DFT (PBE) gives In2NAs [R3m] (-3% biaxial strain in the (0001) plane) (remark: doubtful) an average v$_{F}$ of 3.642 10⁵ m/s.

DFT (PBE) gives magnesium zinc oxide (Mg$_{3}$ZnO$_{4}$) [R$\bar{3}$m, #166] ((0001) in-plane biaxial strain of -1%) a strain perpendicular to the (0001) plane of 0.455 %.

vdW-DF predicts that barium lead hafnium oxide (BaPbHf$_{2}$O$_{6}$) [P4/mmm, #123] ((001) in-plane biaxial strain of -0.8%) has a conduction-band effective mass of 0.67 m₀.

rSCAN gives Rb2SbNbO6 [Fm-3m] a conduction-band effective mass of 0.33 m₀.